Simulation summary

HSE06 on r2SCAN geometries predicts that an In atom (bonded to 5 O; 3.76 Å from the defect) at interstitial H (charge +1; as a hydroxyl; nearest metals Ga at 2.2 Å, Ga at 2.4 Å, Ga at 2.5 Å, In at 2.9 Å and Ga at 3.3 Å) in In-Ga-O in the amorphous phase (In:Ga at. ratio 1:2) (remark: such values missed their lab check, which had only other elements; a learned potential made the glass) has a nuclear quadrupole interaction constant C_Q(¹¹⁵In) of 418 MHz.
DFT (r2SCAN) gives an In atom (neighbours O at 2.14, 2.17, 2.23, 2.26 and 2.35 Å; H at 1.85 Å; nearest metal Zn at 3.11 Å; 1.85 Å from the defect) at interstitial H (charge -1; as H on metal; nearest metals In at 1.8 Å, In at 2.0 Å, Ga at 3.2 Å, Zn at 3.3 Å and Ga at 3.5 Å) in non-crystalline In–Ga–Zn oxide with [In]:[Ga]:[Zn] = 3:1:1 (remark: such values missed their lab check, which had only other elements; a learned potential made the glass; usually not the lowest form at this charge) a nuclear quadrupole interaction constant C_Q(¹¹⁵In) of 129 MHz and a quadrupolar asymmetry parameter η_Q of 0.82.
DFT (r2SCAN) gives an In atom (bonded to 5 O at 2.10 to 2.54 Å) in amorphous In-Ga-Zn oxide (In:Ga:Zn = 2:1:3) (defect-free, quenched sample 4) (remark: such values missed their lab check, which had only other elements; a learned potential made the glass) a nuclear quadrupole interaction constant C_Q(¹¹⁵In) of -85 MHz and a quadrupolar asymmetry parameter η_Q of 0.70.
DFT (r2SCAN) gives an In atom (bonded to 5 O; 2.85 Å from the defect) at an O vacancy (charge +2; the missing O was bonded to 3 In; nearest metals In at 2.5 Å, In at 2.6 Å, In at 2.9 Å, Ga at 3.1 Å and In at 3.2 Å) in amorphous In-Ga oxide (In:Ga = 3:1) (remark: such values missed their lab check, which had only other elements; a learned potential made the glass; includes a lasting rearrangement of the glass) a nuclear quadrupole interaction constant C_Q(¹¹⁵In) of 253 MHz and a quadrupolar asymmetry parameter η_Q of 0.53.
HSE06 on r2SCAN geometries gives an In atom (bonded to 4 O at 2.00 to 2.14 Å) in In-Zn-O in the amorphous phase (In:Zn at. ratio 2:1) (pristine structure from quench run 7) (remark: such values missed their lab check, which had only other elements; a learned potential made the glass) a nuclear quadrupole interaction constant C_Q(¹¹⁵In) of -375 MHz.
DFT (r2SCAN) gives an In atom (bonded to 6 O at 2.05 to 2.54 Å) in In-Ga-O in the amorphous phase (In:Ga at. ratio 2:1) (pristine structure from quench run 3) (remark: such values missed their lab check, which had only other elements; a learned potential made the glass) a nuclear quadrupole interaction constant C_Q(¹¹⁵In) of -234 MHz and a quadrupolar asymmetry parameter η_Q of 0.58.
DFT (r2SCAN) predicts that an In atom (bonded to 6 O; 2.94 Å from the defect) at interstitial H (charge -1; as H on metal; nearest metals In at 1.7 Å, In at 2.2 Å, In at 2.6 Å, In at 2.8 Å and In at 2.9 Å) in am-In₂O₃ (remark: such values missed their lab check, which had only other elements; a learned potential made the glass; usually not the lowest form at this charge) has a nuclear quadrupole interaction constant C_Q(¹¹⁵In) of -130 MHz and a quadrupolar asymmetry parameter η_Q of 0.89.
DFT (r2SCAN) predicts that an In atom (bonded to 6 O; to 5 O without the defect; 3.72 Å from the defect) at an O vacancy holding one H (charge -1; as H on metal; the missing O was bonded to 1 In, 2 Ga and 1 Zn; nearest metals Ga at 1.8 Å, In at 1.9 Å, Ga at 2.3 Å, Zn at 2.3 Å and Ga at 3.5 Å) in amorphous In-Ga-Zn oxide (In:Ga:Zn = 3:2:1) (remark: such values missed their lab check, which had only other elements; a learned potential made the glass; metals trap two of the electrons, and in HSE06 such forms are almost never as stable as charge +1) has a nuclear quadrupole interaction constant C_Q(¹¹⁵In) of 314 MHz and a quadrupolar asymmetry parameter η_Q of 0.84.